Compound & Symmetry & Case & Theory & Remark & Result \\
\hline
MgCdCuInSe4 & Cm & - & MACE-MPA-0 (machine-learned potential) & - & speed of sound (shear waves, polycrystal) 1.804 km/s; θ$_{D}$ from elastic constants 201.0 K \\
Ta2NbV2 & Amm2 & - & PET-MAD-S 1.6 (machine-learned potential) & - & speed of sound (shear waves, polycrystal) 1.797 km/s; θ$_{D}$ from elastic constants 237.9 K \\
Y$_{2}$Rh$_{3}$Ge & R$\bar{3}$m & - & MACE-MPA-0 (machine-learned potential) & - & atomic volume 18.2 Å^3/atom \\
Al$_{2}$CO & I$\bar{4}$2d & - & DFT-PBEsol & - & bulk modulus B 160 GPa \\
WV & Fd$\bar{3}$m & - & HSE03 & doubtful & average Fermi velocity 5.564 10⁵ m/s \\
SnHfSi2O8 & Cmmm & - & DFT-r2SCAN & - & lowest zone-center optical phonon frequency (negative if imaginary) 91.43 cm⁻¹; mean κ$_{lat}$ (T = 300 K) 14.54 W m⁻¹ K⁻¹; isotopically pure lattice thermal conductivity κ$_{pure}$ at 300 K, averaged over x, y and z 14.75 W m⁻¹ K⁻¹ \\
ordered In$_{0.5}$Ga$_{0.5}$N & R3m & +1% biaxial strain in the (0001) plane & PET-OMAD-S (machine-learned potential) & - & energy relative to the unstrained structure 2.353 meV atom⁻¹; average of the two in-plane principal stresses (tension taken as positive) 2.818 GPa \\
NbRh$_{2}$Hg & I4/mmm & - & BEEF-vdW & - & N(E) within ~0.2 eV of E$_{F}$ 0.473 states/eV per atom; average Fermi velocity 5.066 10⁵ m/s \\
YAu2Al2 & I4/mmm & - & DFT-HSE06 & without LO-TO splitting & maximum zone-center phonon frequency (no LO-TO splitting) 309 cm⁻¹ \\
SrCd$_{2}$Bi$_{2}$ & C2/m & on the lattice of SrZn2Bi2 & HSE12s & - & calculated band gap 0.23 eV \\
Al2NP & Pmc21 & at 12 GPa & DFT-PBEsol & - & calculated minimum direct band gap 0.684 eV \\
ZnGdPtGe$_{2}$ & I$\bar{4}$m2 & - & SevenNet-l3i5 (machine-learned potential) & - & atomic volume 18.7 Å^3/atom \\
ordered BaCdZn$_{0.5}$Hg$_{0.5}$Cu$_{2}$ & C222 & - & DFT-HSE06 & - & bulk modulus B 43 GPa \\
Ba4AsBiO & I4mm & - & PET-OMAD-S (machine-learned potential) & - & atomic volume 34.7 Å^3/atom \\
KRb₃Sr₄BiAs₃ & I4mm & - & DFT-PBEsol & doubtful & mean clamped-ion dielectric constant 6.449; n$_{∞}$ (orientational average) 2.539 \\
InCrO$_{2}$ & R$\bar{3}$m & +0.5% biaxial strain in the (11-20) plane & DFT-PBEsol & without LO-TO splitting & maximum zone-center phonon frequency (no LO-TO splitting) 503 cm⁻¹ \\